Computed values

HSE run on Ba2Nb5O9 (P4/mmm, no. 123), substitutional Hf impurity at the Ba site (Hf_Ba), 1 of 4 replaced finished: mean density of states in a window of roughly ±0.4 eV centred on EF = 0.166 states/eV per atom
PBEsol+DMFT run on Nb4CrN5 (100) (I4/m, no. 87), slab thickness = 6.9 Å finished: calculated VBM–CBM gap = 0.00 eV
DFT-LDA run on BaCrS3 (P63/mmc, no. 194) finished: mean density of states in a window of roughly ±0.4 eV centred on EF = 0.613 states/eV per atom, electron spin polarization in an energy window around EF = 52.05 %, maximum spin magnetic moment on a single atom = 1.685 μ_B
GGA-PBEsol run on BaFeRhP2 (100) (I-4m2, no. 119), slab thickness = 3.8 Å finished: vacuum work function = 4.42 eV